Computed values

## monoclinic Fe8 Ni1 Pd1 Pt2 [C2/m]
GGA-PBEsol results
E$_{f}$: -0.01 eV per atom

## monoclinic Cs2 S1 Te2 Zn2 [C2/m]
MS0 results
remark: doubtful: it includes the strain energy of another functional's geometry
E$_{f}$: -0.88 eV per atom

## orthorhombic Cu2 Ga1 Y2 [Cmmm]
HSE results
remark: doubtful: it includes the strain energy of another functional's geometry
E$_{f}$: -0.43 eV per atom

## CoCrAs2 [Pmn21]
GGA-PBEsol results
E$_{f}$: -0.27 eV per atom